According to r2SCAN+rVV10, a Si dangling bond back-bonded to three C atoms near the SiO2/4H-SiC(11-20) interface (0.8 Å into the 4H-SiC from interface 1, total charge 0, reaction: Si-H + H2O → Si-OH + H2) (remark: one path at one site in one model; more than one step, with one saddle converged; the reactants have a lower arrangement; not checked against measurements) has a forward barrier of 1.59 eV.

At the HSE06 level, a Si dangling bond back-bonded to three Si atoms near the HfO2/Si(001) interface (0.6 Å into the Si from interface 1, the upper (001) face of Si against HfO2, total charge 0, reaction: Si-F + H2O → Si-OH + HF) (remark: one path at one site in one model; the bonds that change differ from those named; an end point may not be fully relaxed; more than one step, with one saddle converged; not checked against measurements) shows a forward barrier of 0.89 eV.